DFT results

Task: estimate the HSE result for Cd3SnZnTe5 in R3m.
Answer: theoretical energy band gap 0.0 eV

Q: What does r2SCAN+D3(BJ) give for InTe2 in P-3m1?
A: The electronic density of states near the Fermi level (within about 0.2 eV) is 0.535 states/eV per atom, the Fermi-surface average of v_F is 7.789 10⁵ m/s and the ΔE (vs. Cmcm phase) is 49.56 meV atom⁻¹.

Task: estimate the DFT-LDA result for MoAu2 in P6/mmm.
Answer: theoretical energy band gap 0.0 eV

Q: What does GGA-PBEsol give for In7GaN5Sb3 in R3m?
A: The theoretical energy band gap is 0.0 eV.

Q: What does r²SCAN give for ordered NiGe0.5Si0.5 in Pmc21 (remark: doubtful: the k-mesh, or the interpolation on it, may be too coarse)?
A: The electronic density of states near the Fermi level (within about 0.2 eV) is 0.280 states/eV per atom.

Q: What does r2SCAN+D3(BJ) give for SmS2 in P4/nmm?
A: The magnetization M is 1.7 μB per atom.

Q: What does GGA-PBEsol give for IrSi in P63/mmc?
A: The E_f is -0.5 eV per atom.
In the lab, IrSi (Pnma) shows a formation enthalpy of -134 kJ/mol (298 K).

Task: estimate the rVV10 result for Hf3Ti2S5Se5 in Cm.
Answer: volume 23 Å³ per atom

Q: What does HSE give for PbGeSi4N8 in I-4?
A: The CBM effective mass is 0.43 m₀.

Task: estimate the GFN1-xTB (tight binding) result for Ga3InAs4 in P3m1.
Answer: volume 24 Å³ per atom

Q: What does DFT-LDA give for ZrS2 in R-3m (remark: doubtful: it includes the strain energy of another functional's geometry)?
A: The E_f is -1.9 eV per atom.
Measurements on ZrS2 (hexagonal, P-3m1) find a formation enthalpy of -577.4 kJ/mol (298 K).

Q: What does r²SCAN give for Tl2BaCd2Se4 in C2/m?
A: The volume is 32 Å³ per atom.